{"compound": "rs-MgO (16-f.u. supercell, 2 Mg replaced with Cd)", "system": "one quasi-random cell, stress-free, space group Fmmm, pseudocubic axes a ≤ b ≤ c, single domain at 0 K and fixed strain", "method": "PBEsol", "remark": "the same calculation in r2SCAN+rVV10 missed its lab check; r2SCAN+rVV10 misses the rise in permittivity seen in real (Be,Mg)O films", "Tr(ε_static)/3": 12.4, "static dielectric tensor component εaa": 12.4, "b-axis static k value": 12.4, "εc(0)": 12.5}
{"compound": "GaAs", "system": "chromium replacing gallium (Cr(Ga)), charge -1, spin 2, about Cs symmetry, nucleus: Ga with 4 As at 2.41 to 2.46 Å, 4.07 Å from the atom with the most spin, mean of 2 alike", "method": "HSE06", "remark": "the isotropic part lacks core polarization", "⁶⁹Ga isotropic hyperfine coupling [MHz]": 24.2, "b(⁶⁹Ga) (axial hf term, A∥ = a + 2b) [MHz]": 0.69}
{"compound": "NiSi", "space_group": "Pnma", "system": "N-N pair (N off-centre on a vacant Ni site), MnP type structure, 96-site supercell, 3.08 Å apart, on lattice sites 3.34 Å apart, sharing 1 host neighbour, each N beside 3 Si and 1 Ni", "method": "r2SCAN", "change in total relaxation volume on association of the two defects [Å^3]": 1.7, "max. displacement of a matrix atom [angstrom]": 0.46, "Bader charge on N [e]": -2.17, "minimum N-Si distance [angstrom]": 1.80, "off-centre shift of nitrogen relative to its lattice site [angstrom]": 1.04}
{"compound": "gaseous La(SH)2", "system": "name: bis(sulfanyl)lanthanum", "method": "binary-encounter-Bethe (BEB) theory on G0W0 levels//ωB97X-D3(BJ)", "remark": "not checked against measurements", "electron-impact TICS at 8 eV [Å²]": 0.900, "electron-impact TICS at 10 eV [Å²]": 2.00, "electron-impact TICS at 12 eV [Å²]": 4.14, "electron-impact TICS at 15 eV [Å²]": 7.07, "electron-impact TICS at 20 eV [Å²]": 10.7, "electron-impact TICS at 30 eV [Å²]": 14.6}
{"compound": "zircon (ZrSiO4)", "system": "pair made of lanthanum replacing zirconium and nitrogen replacing oxygen (La(Zr)–N(O)), charge 0, spin 1, about Cs symmetry, nucleus: La with 7 O at 2.30 to 2.47 Å and 1 N at 2.67 Å, part of the defect, 2.67 Å from the atom with the most spin", "method": "DD-PBE0 on HSE06 geometries", "remark": "the ground state is unsure; the isotropic part lacks core polarization", "A_iso(¹³⁹La) [MHz]": 15.6, "anisotropic ¹³⁹La hyperfine coupling constant b (A∥ = a + 2b) [MHz]": 17.9}
{"compound": "rhombohedral LaAlO3", "space_group": "R-3c", "system": "Sr on La's site, net spin 2 μB at charge +1 and 1 μB at charge 0", "method": "DD-r2SCAN", "remark": "from an extrapolated curve; such values missed their lab check", "Franck–Condon energy EFC in final charge state +1, from the ground-state geometry of initial charge state 0 [eV]": 0.88, "Huang–Rhys factor S for relaxation in charge state +1 from the geometry of charge state 0": 24}
{"compound": "3.0×10²¹ cm⁻³ Be-doped SiC (polytype 4H, P63mc, C-site dopant fraction 6.25%)", "system": "periodic array of neutral dopants, site beside 4 Si (quasi-cubic), at the undoped r2SCAN lattice, site symmetry 3m, no spin-orbit coupling", "method": "LAK on r2SCAN geometries", "remark": "not checked against measurements; another form is close in energy, and other methods may prefer it", "minority-spin energy shift of the lowest split CBM component (doped minus undoped) [eV]": -0.032, "spectral wt. (lowest CB-edge sublevel, minority spin) [%]": 48, "ΔE on doping, 2nd-lowest split CBM level (minority spin) [eV]": 0.378, "minority-spin spectral weight carried by the second-lowest level arising from the splitting of the conduction band minimum (CBM) [%]": 26, "minority-spin shift of the third-lowest conduction-band-edge sublevel upon doping [eV]": 0.496, "spectral weight of the third-lowest level into which the conduction band edge splits, minority spin [%]": 19}
{"compound": "α-Al2O3", "space_group": "R-3c", "system": "pair made of calcium replacing aluminum and an oxygen-site vacancy (Ca(Al)–V(O)), charge +2, spin 1/2, about C1 symmetry, nucleus: O with 4 Al at 1.87 to 2.01 Å, 2.52 Å from the atom with the most spin", "method": "PBEsol on HSE06 geometries", "isotropic part of the ¹⁷O hyperfine tensor [MHz]": -8.77, "¹⁷O dipolar hyperfine coupling T (A∥ = a_iso + 2T) [MHz]": -21.7, "e²qQ/h for ¹⁷O [MHz]": -1.03, "site spin magnetisation (Voronoi-cell integration) [electrons]": 0.134}
{"compound": "Ru(EtCp)2 adsorbed on bare β-Ga2O3(010)", "system": "coverage 0.73 per nm², intact", "method": "ωB97M-V//r2SCAN+rVV10", "remark": "not checked against measurements; the surface is metastable, as it has a lower form", "adsorption energy (negative if bound) [eV]": -1.60}
{"compound": "rutile SnO2", "space_group": "P42/mnm", "system": "Ta on Sn's site next to Zn on Sn's site, charge +1, spin 1, about C1 symmetry", "method": "r2SCAN on HSE06 geometries", "total spin population on the O atoms [electrons]": 2.03, "total spin population on the Sn atoms [electrons]": -0.04, "total spin population on the Ta atoms [electrons]": 0.00, "total spin population on the Zn atoms [electrons]": 0.01}
{"compound": "fourth transition state in the aqueous cleavage of the Si-O bond of Si(OSiH3)F2-OSiH3 (a cluster model of SiO2) by HF2⁻", "system": "2 further explicit waters, etchant at 1 mol/L, associative path; at this point: Si-O breaks", "method": "ωB97M-V/SMD//B3LYP-D4", "WBI of the Si–O bond to the leaving group": 0.06, "IAO charge on the central Si atom [e]": 2.03, "IAO charge on the leaving O [e]": -0.91}
{"compound": "Al3YN4", "space_group": "Cm", "system": "silver in an interstitial position (Ag(i)), an ordered alloy", "method": "r2SCAN", "remark": "the guest may have taken a host atom's site; this charge state isn't settled", "shortest Ag–N separation, defect charge -2 [angstrom]": 2.35, "shortest Ag–N separation, defect charge -3 [angstrom]": 2.41}
{"compound": "the second intermediate in the aqueous cleavage of the Si-Si bond of Si(SiH3)F2-SiH3 (a cluster model of silicon) by F⁻", "system": "2 further explicit waters, etchant at 1 mol/L, associative path; at this point: with the bond broken and a new group on the center", "method": "B3LYP-D4/C-PCM", "Si(central)–Si(leaving) bond length [angstrom]": 4.319, "d(Si–O) of the new bond [angstrom]": 1.963, "angle subtended at the central atom by the added group and the leaving group [deg]": 85}
{"compound": "initially adsorbate-free monoclinic ZrO2(001) (restructured, HBr uptake of 11.2 molecules nm⁻²)", "system": "1.07 nm² cell", "method": "r2SCAN+rVV10", "remark": "a rebuilt layer, which a real surface needn't reach", "mean Bader charge of added H bonded to 1 O [e]": 0.62, "mean bonded H-O interatomic distance, added H attached to 1 O [angstrom]": 0.981}
{"compound": "Si on C's site near the interface of SiO2 on 4H-SiC(1-100)", "system": "0.2 Å into the amorphous SiO2 from interface 2, at a site bonded to 1 O + 3 Si", "method": "HSE06", "remark": "one site in one model; one charge is only metastable; this method missed its lab check", "vertical -2 → -1 trap level referenced to the VBM of 4H-SiC [eV]": 3.16, "structural relaxation energy after vertical charging, q = -2 to q = -1 [eV]": 0.71, "configuration-coordinate difference ΔQ between the -1 and -2 charge states [amu^½ Å]": 2.7}
{"compound": "reaction AlH3(N(CH3)3)* → AlH3* + N(CH3)3* on Al-terminated Al3Ta(110) precovered with 7.2 Br per nm²", "system": "1.4 nm² cell", "method": "rev-vdW-DF2", "remark": "this method missed its lab check on clean surfaces' barriers; the surface itself rearranges; the layer has a lower arrangement that the search missed; may include a further rebuilding of the surface; the saddle is mainly another motion than the bond's breaking", "Ea from the adsorbed reactant [eV]": 0.68}
{"compound": "AlH3(N(CH3)3) adsorbed on Al/Co-terminated CoAl(110) precovered with 14.3 Al per nm²", "system": "0.91 nm² cell", "method": "r2SCAN+rVV10//rev-vdW-DF2", "remark": "the same calculation in rev-vdW-DF2 missed its lab check on clean surfaces; the slab's lower magnetic state isn't used", "adsorption energy E_ads (negative = bound) [eV]": -1.87}
{"compound": "cation-codoped polar orthorhombic ZrO2 containing Sr (6.25% of cation sites) and Ta (12.5% of cation sites)", "system": "stress-free, one quasi-random Zr26Ta4Sr2O64 cell, lowest unconstrained path found for polarization reversal in 32 formula units", "method": "r2SCAN", "remark": "not checked against measurements; its saddle is one of uniform reversal", "polarization switching barrier [meV per formula unit]": 17.0}
{"compound": "zinc-blende Si0.5Ge0.5", "space_group": "F-43m", "system": "pair made of boron replacing germanium and a silicon-site vacancy (B(Ge)–V(Si)), an ordered alloy, charge +1, C3v symmetry, local vibrational mode: the highest of 4, 2-fold degenerate", "method": "HSE06 at r2SCAN's lattice", "vibrational wavenumber in the harmonic approximation using a cell with 64 sites and a single k point [cm⁻¹]": 686}
{"compound": "clean Ir(111)", "system": "ordered monolayer of the phosphonic acid C18H39O3P (R-PO(OH)2 → RPO3* + H2, R = octadecyl), 3.93 molecules per nm², 1 per cell", "method": "r2SCAN+rVV10 on rev-vdW-DF2 geometries", "remark": "this kind of calculation missed its lab check; such changes were mostly too negative", "work-function modification Δϕ due to the coating [eV]": -1.63}
{"compound": "α-quartz GeO2", "space_group": "P3121", "system": "In on Ge's site", "method": "DD-RSH-CAM", "remark": "this method missed its lab check on levels", "classical electron capture barrier for charge state 0 [eV]": 1.26}
{"compound": "α-cristobalite SiO2(101) with a single-silanol density of 4.9 nm⁻²", "system": "band of the Si-O stretch of OH bonded to Hf and Si (one mode per cell) at the reacting site after the step O-HfCl3* + NH3 → O-HfCl2(NH2)* + HCl (earlier: HfCl4 binds at O-H and loses Cl as HCl), 1.6 nm² cell", "method": "rev-vdW-DF2", "remark": "such values missed their lab check in r2SCAN+rVV10; the product may have lower forms", "ω_harm [cm⁻¹]": 806}
{"compound": "Mo(PhMe)2 adsorbed on Mo(110) precovered with 9.1 NH per nm²", "system": "1.75 nm² cell", "method": "optB88-vdW//rev-vdW-DF2", "remark": "the same calculation in rev-vdW-DF2 missed its lab check on clean surfaces; the layer has a lower arrangement that the search missed", "adsorption energy E_ads (negative = bound) [eV]": -0.77, "ΔΔE_ads vs. clean surface (positive = weaker binding) [eV]": 1.17}
{"compound": "interstitial H near the interface of pseudomorphic Al0.25Ga0.75As on GaAs(001)", "system": "5.7 Å into the GaAs from interface 1, bonded to 1 As + 1 Ga at charge +1, bonded to 1 Ga at charge -1", "method": "HSE06", "remark": "one site in one model", "total spin magnetic moment (q = 0) [μB]": 1, "H–Ga bond length, the shortest bond of the H atom, in charge state 0 [angstrom]": 1.670, "IAO partial charge on H (charge state 0) [e]": -0.07, "peak single-atom spin from Hirshfeld population analysis, on As, in the 0 charge state [μB]": 0.33}